Calculated properties

crystal	symmetry	case	functional	result
WVS2Se2	P3m1	(0001)-plane biaxial strain: +1%	vdW-DF-cx	average DOS within approximately ±0.2 eV of the Fermi level 0.270 states/eV per atom; degree of spin polarisation around E<sub>F</sub> -49.93 %; highest spin moment of any atom 0.842 Bohr magnetons
SnPtSe4	P-3m1	+1.5% uniaxial strain along [11-20]	PBE+D3(BJ)	average DOS within approximately ±0.2 eV of the Fermi level 0.181 states/eV per atom; total energy per atom referenced to zero strain 1.475 meV/atom; stress along the uniaxial loading direction (positive for tension) 1.363 GPa